According to r²SCAN+rVV10, the (120) surface of Ag3PSe4 (Pmn21) (remark: perhaps lowered by a distortion) has a surface energy σ of 0.33 J/m2. At the r2SCAN meta-GGA level, RuCoSrO$_5$ (P2$_1$/c, monoclinic) shows a bulk elastic modulus of 117 GPa. At the r²SCAN+U+rVV10 level, quadruple perovskite Sn$_4$Cu$_3$SrO$_{12}$ shows a theoretical density of 6.94 g/cc and a decomposition energy ΔE$_d$ (compound minus competing phases) of 3 meV atom⁻¹. At the r²SCAN+rVV10 level, In$_3$Se$_2$ (R-3m, rhombohedral) shows an enthalpy of formation of -0.39 eV atom⁻¹. At the r²SCAN+U level, V$_4$MgO$_{10}$ (P-1, triclinic) shows a mean free path at which the normalized cumulative κ$_{ph}$ reaches 0.5 at 300 K in r²SCAN+U BTE calculations of 48.3 nm, a 4-phonon to total scattering rate ratio τ$_{4ph}$⁻¹/τ$_{tot}$⁻¹ for heat-carrying modes (phonon BTE, r2SCAN+U, 300 K) of 4.7 % and an increase in κ$_L$ for isotopically pure versus natural material at 300 K in r2SCAN+U of 0.14 %. At the r²SCAN+rVV10 level, Hf$_4$BaN$_6$ (Cmcm, orthorhombic) shows an enthalpy of formation of -1.83 eV atom⁻¹. At the DFT (PBEsol) level, the (11-20) surface of Ni3Be2Si (P-3m1) (no spin) shows a surface energy σ of 2.07 J/m2. According to r2SCAN meta-GGA, AlTi$_2$Si$_3$ (Amm2, orthorhombic) has a minimum over directions of the r2SCAN phonon-limited resistivity ρ at 300 K of 12.99 uOhm cm.